Computed values

r²SCAN predicts that Mg4SnTe5 (Immm) has a lattice constant a of 4.256 Å, a lattice constant b of 6.090 Å, a lattice constant c of 21.36 Å, a density of 5.121 g/cm³ and a mean distance to the nearest neighbour of 2.983 Å.

PBEsol+D3(BJ) predicts that NaLi<sub>2</sub>AgI<sub>4</sub> (I-42m, no. 121) has a hole mass (harmonic mean over directions) of 1.027 m_e.

r²SCAN gives RuAl<sub>3</sub> (P4/nmm, no. 129) a density of 5.302 g/cm³, a mean distance to the nearest neighbour of 2.621 Å, a lattice constant a of 3.231 Å, a lattice constant c of 10.92 Å and a mean distance from the Ru site to its 12 nearest neighbours of 2.749 Å.

SevenNet-l3i5 (machine-learned potential) gives Ga<sub>3</sub>Al<sub>2</sub>N<sub>4</sub>Sb (R3m, no. 160) a lowest optical phonon at the zone centre (negative if imaginary) of 36.07 cm⁻¹.

HSE gives ordered Sn<sub>0.8</sub>Ge<sub>0.2</sub>Se (I4, no. 79) a density of 5.863 g/cm³, a mean distance to the nearest neighbour of 2.782 Å, a lattice constant a of 9.419 Å, a lattice constant c of 6.017 Å and a mean distance from the Se site to its 6 nearest neighbours of 2.996 Å.

GGA-PBEsol gives NiCu<sub>4</sub> (I4/m, no. 87) ((001)-plane biaxial strain: +2.4%) a volume of 11 Å³ per atom.

HSE predicts that Fr<sub>2</sub>Na<sub>3</sub>I<sub>2</sub>Br<sub>3</sub> (C2/m, no. 12) has a volume of 40 Å³ per atom.

PET-MAD-S 1.6 (machine-learned potential) predicts that ordered Sc<sub>0.5</sub>Al<sub>0.5</sub>N (P4/mmm, no. 123) ((001)-plane biaxial strain: +0.8%) has an energy relative to the unstrained cell of 1.778 meV/atom and a mean in-plane stress, positive in tension of 3.495 GPa.

DFT-LDA gives RbHS (Cmcm, no. 63) (3 GPa, relaxed from Cmcm) a mean electronic relative permittivity of 3.373 and a long-wavelength refractive index (mean over directions) of 1.837.

HSE predicts that TiV2C (Cmcm) has a lowest optical phonon at the zone centre (negative if imaginary) of 190.2 cm⁻¹.

SevenNet-0 (machine-learned potential) gives TiNbGa<sub>2</sub>As<sub>2</sub> (P4mm, no. 99) an elastic constant C44 of 34.67 GPa, a Poisson's ratio (Hill average) of 0.345, a longitudinal speed of sound in a polycrystal of 5.257 km/s, a transverse speed of sound in a polycrystal of 2.557 km/s and an elastic Debye temperature of 333.0 K.

GGA-PBEsol gives K<sub>2</sub>TlBiI<sub>4</sub>Br<sub>2</sub> (P1, no. 1) an energy of formation of -1.1 eV per atom.